With PBE, we obtain for tetragonal BST 50/50 (P4/mmm) (+0.75% uniaxial strain along [001]) an elastic strain energy of 0.472 meV per atom and a uniaxial stress (tension positive) of 1.751 GPa.